Calculated properties

When K₂Hf₂O₅ (Pnna, No. 52) (-1.5% equibiaxial strain in (001)) is calculated with PET-MAD-S 1.6 (machine-learned potential), the cell volume per atom is 14.8 Å3/atom.
We ran GGA-PBEsol on Pt2HgTe3 (P-3m1) and found that its cell volume per atom is 24.2 Å3/atom.